First-principles data

a-InGaZnO (In:Ga:Zn = 3:1:1), In atom (bonded to 5 O; 3.74 Å from the defect) at an O vacancy with one H 3.9 Å away (charge -1; as H on metal; the missing O was bonded to 2 In and 1 Zn; the metals nearest to the vacant site are Ga at 1.1 Å, Zn at 1.8 Å, Zn at 2.0 Å, In at 3.3 Å and Zn at 3.4 Å); r2SCAN (remark: not checked against measurements; a learned potential made the glass; it may ionize in a larger cell; metals trap two of the electrons, and in HSE06 such forms are almost never as stable as charge +1; without the cell's charged background, about 0.2 eV higher per unit of positive charge; with the core hole its sign may differ); initial-state In 1s core-level binding energy shift relative to the In average in the defect-free film: -0.12 eV; In 1s binding energy shift in the initial-state approximation, relative to the same atom without the defect: -0.01 eV
reactant complex of the gas-phase silylation Sc(N(CH3)2)3 + SiH4 → Sc(N(CH3)2)2(SiH3) + HN(CH3)2, multiplicity: singlet; ωB97X-D3(BJ); entropy difference ΔS vs. free reactants (298 K, 1 bar): -136.1 J/(mol K); length of the additional Sc-H bond between the two reactants: 2.13 Å; order of the additional scandium-hydrogen bond between the two reacting species from Mayer analysis: 0.20; length of the additional N-Si bond between the two reactants: 2.66 Å; order of the additional nitrogen-silicon bond between the two reacting species from Mayer analysis: 0.16; q_Hirshfeld (first reactant fragment): -0.06 e